Calculated properties

Calculations on t-ZrO2:Sc (P42/nmc) with 6.25% Sc on the cation sublattice and 1.56% charge-compensating V_O on the O sublattice (clamped to the polar phase's (111) plane at -1% biaxial strain, in its own lowest orientation, one quasi-random Zr30Sc2O63 cell) with HSE06 on r2SCAN+rVV10 geometries (remark: the same calculation in r2SCAN+rVV10 missed its lab check) yield a relative energy (polar Pca2_1 film = 0) of 11.2 meV per formula unit.